Calculated properties

compound  symmetry  case  method  theoretical bandgap energy [eV]  expt.
Bi₂Cs₂GeTe₅  R3m, no. 160  -  HSE06  1.29  -
HgS₄Tl₂Zn  P3m1, no. 156  -  HSE06  0.89  -
MnSiP2  I-42d  -  HSE06  2.17  -
antimony telluride (Sb₂Te₃)  P-3m1, no. 164  -  HSE06  0.48  Sb2Te3 (R-3m): band gap 0.3 eV (300 K)
IMg₂Sb  R-3m, no. 166  -  r2SCAN+rVV10  1.54  -
GeInTe₃  R-3, no. 148  -  HSE06  1.17  -
LuIrC  P42/mmc  -  r2SCAN+rVV10  0.00  -
K₂O₅P₂  P-1, no. 2  -  r2SCAN  5.97  -
F₅ORb₂V  I4mm, no. 107  -  HSE06  4.94  -
K2TiBr6  Fm-3m  -  HSE06  2.54  -
SrCaZr2O6  Pmc21  -  GW (G0W0@r2SCAN)  6.09  -
Cs₂Sb₂Sn  Ibam, no. 72  -  HSE06  1.23  -
lithium tetrafluoroborate (LiBF₄)  Pmn2₁, no. 31  -  HSE06  11.48  -
AlCdCl₄  P-1, no. 2  -  HSE06+D3  3.83  -
Cu₂GeMgSe₄  I-4, no. 82  -  HSE06  1.30  -
Bi₂CaNa₄  R-3m, no. 166  start: r²SCAN  GW (G0W0@r2SCAN)  0.75  -